r2SCAN+rVV10 gives a free-standing (001) film of 6 cation layers cut from polar orthorhombic (Pca21) Hf0.5Zr0.5O2 (polar axis c, Hf and Zr in alternate planes, with 1 × (O²⁻ added on the positive face and O²⁻ taken off on the negative face) per 26 Å² cell, faces named by its polarization as cut) (remark: not checked against measurements; the film left that phase as it relaxed, and what it became depends on the search; rough, as the bare film leaves this phase) a ΔE per added surface charge pair vs. the bare slab (ΔE < 0 is favorable) of -0.440 eV.

r2SCAN on r2SCAN+rVV10 geometries predicts that a slab model of the tetragonal ZrO₂ (001) surface (P42/nmc, free-standing, 4 cation layers) (indexed with a = 3.6 Å, b = 3.6 Å, c = 5.2 Å, coverage of 2 H₂O per 26 Å² on each surface) (remark: the same calculation in r2SCAN+rVV10 missed its lab check; the film left that phase as it relaxed, and what it became depends on the search) has an adsorption energy per H₂O relative to the bare film (negative if favorable) of -1.264 eV.

PBEsol on r2SCAN+rVV10 geometries gives a slab model of the tetragonal HfO₂ (001) surface (P42/nmc, free-standing, 2 cation layers) (indexed with a = 3.6 Å, b = 3.6 Å, c = 5.2 Å, coverage of 2 H₂O per 25 Å² on each surface) (remark: the same calculation in r2SCAN+rVV10 missed its lab check; the film left that phase as it relaxed, and what it became depends on the search; the bare film was held to its symmetry) an adsorption energy per H₂O relative to the bare film (negative if favorable) of -1.279 eV.

PBEsol on r2SCAN+rVV10 geometries gives the 3-cation-layer free-standing (0001) slab of hexagonal wurtzite ZnO (P63mc) (2×2 cell, with 1 × (O²⁻ added on the positive face and O²⁻ taken off on the negative face) per 36 Å² cell) (remark: not checked against measurements; rough, as the bare film leaves this phase) a ΔE per added surface charge pair vs. the bare slab (ΔE < 0 is favorable) of 2.356 eV.

LDA on r2SCAN+rVV10 geometries predicts that the 3-cation-layer free-standing (0001) slab of hexagonal wurtzite GaN (P63mc) (2×2 cell, with 1 × (N³⁻ added on the positive face and N³⁻ taken off on the negative face) per 35 Å² cell) (remark: not checked against measurements; unsure, as the film's gap is nearly or fully closed in r2SCAN+rVV10; rough, as the bare film leaves this phase) has a ΔE per added surface charge pair vs. the bare slab (ΔE < 0 is favorable) of 4.104 eV.